Computed values

* BaPbW<sub>2</sub>O<sub>6</sub> (Fm-3m, cubic): MS0 (remark: doubtful: the cell and its end members may not have kept one structure) E<sub>mix</sub> (ref. BaWO<sub>3</sub> and PbWO<sub>3</sub>, both Pm-3m) 1.192 meV atom⁻¹